Computed values

crystal & symmetry & case & method & remark & result \\
\hline
TiAlN$_{2}$ & I4$_{1}$/amd, No. 141 & Ta$_\text{i}$ migration, chemically ordered alloy & DFT (r2SCAN) & - & Bader charge of Ta (at the transition state) 0.95 e; magnetic moment of Ta (at the transition state) 0.01 μB; relaxation volume (at the transition state) 29.9 Å³; shortest Ta-N distance (at the transition state) 1.92 Å; shortest Ta-Al distance (at the transition state) 2.22 Å \\
clean Ta(110) surface & - & surface Ta atom (bonded to H and 10 Ta, and to 2 Si of the adsorbate; 0.1 Å above the adsorbate-free surface's top heavy atom) beside reacted Si2H6 (split into H2Si2 (on Ta) and 4 × H (on Ta)), at a coverage of 0.81/nm² & r2SCAN on r2SCAN+rVV10 geometries & other products may be lower & Bader charge of Ta (ground state) 0.39 e; Bader charge of Ta (with the core hole, counting its charge) -0.40 e \\
RuSi & Pm$\bar{3}$m, No. 221 & vacancy-mediated Ta diffusion, replacing silicon, with a silicon-site vacancy as its partner & DFT (r2SCAN) & - & Bader charge of Ta (at the transition state) 1.44 e; magnetic moment of Ta (at the transition state) 0 μB; relaxation volume (at the transition state) 8.1 Å³; shortest Ta-Ru distance (at the transition state) 2.32 Å; shortest Ta-Si distance (at the transition state) 2.90 Å \\
amorphous HfO2 between TaN(001) electrodes with 4.8 more O per nm² & - & Ta atom (bonded to 2 O at 1.97 to 2.10 Å and 4 N at 2.00 to 2.16 Å; bonded to the added N; 0.6 Å outside the electrode's outer plane) at interstitial N (1.6 Å into the amorphous HfO2 from the electrode's outer plane) in a stack & DFT (r2SCAN) & one small model of the interface; the stack has a lower, rebuilt form; includes a wider rearrangement of the stack & Bader charge of Ta (ground state) 2.61 e \\
Nb$_{2}$N & P$\bar{3}$1m, No. 162 & vacancy-mediated Ta diffusion, replacing niobium, with a niobium-site vacancy as its partner & DFT (r2SCAN) & - & Bader charge of Ta (in the lowest state) 0.96 e; magnetic moment of Ta (in the lowest state) 0 μB; relaxation volume (in the lowest state) -4.3 Å³; shortest Ta-N distance (in the lowest state) 2.12 Å \\
bare Si(100), with buckled dimers (p(2×2)) & - & Ta atom (in C12H29N3Ta; bonded to 3 N, and to Si of the surface) of reacted Ta(NtBu)(NEt2)3 (split into C12H29N3Ta (on Si) and C4H10N (on Si)), coverage 0.42 per nm² & r2SCAN on r2SCAN+rVV10 geometries & other products may be lower; less sure, as electrons probably drifted into a level that the hole pulls down & Bader charge of Ta (with the core hole, counting its charge) 1.57 e; adsorbate's gain of Bader electrons with the core hole (which overstates the charge transfer) 0.81 \\
interstitially incorporated Ta in amorphous SiO$_{2}$ & - & q = 0, cell-to-cell mean & DFT (r2SCAN) & a learned potential made the glass & Bader charge of Ta (at the start of migration) 1.97 e; net spin moment (at the start of migration) 1 μB; distance from Ta to its nearest atom (at the start of migration) 1.89 Å; strain energy of the glass (at the start of migration) 13.79 eV \\
TiN(001)/a-Ta$_{2}$O$_{5}$/TiN(001) (+5.2 O/nm²) & - & Ta atom (bonded to 5 O at 1.83 to 2.14 Å; 2.4 Å from the defect's centre; 3.3 Å into the amorphous Ta2O5 from the electrode's outer plane) at an O vacancy (1.9 Å into the amorphous Ta2O5 from the electrode's outer plane) in a stack & DFT (r2SCAN) & one small model of the interface; a lower structure may be missing & Bader charge of Ta (ground state) 2.95 e; gain of electrons on the atom with a core hole (in the bands within about 1 eV of the Fermi level) 0.32 \\
NbB$_{2}$ & P6/mmm, No. 191 & Ta interstitial & DFT (r2SCAN) & - & Bader charge of Ta 0.90 e; magnetic moment of Ta 0 μB; relaxation volume 30.0 Å³; shortest Ta-B distance 2.23 Å; shortest Ta-Nb distance 2.56 Å \\
distorted, bare (100) slab of cubic TaN & - & surface Ta atom (bonded to 5 N, and to Cl of the adsorbate; 0.6 Å below the adsorbate-free surface's top heavy atom; one of 2 alike) beside intact adsorbed BCl3, at a coverage of 0.65/nm² & r2SCAN on r2SCAN+rVV10 geometries & the thin slab distorts; the surface is metastable, as it has a lower form; a bond of the surface opens & Bader charge of Ta (ground state) 1.72 e; Bader charge of Ta (with the core hole, counting its charge) 1.23 e \\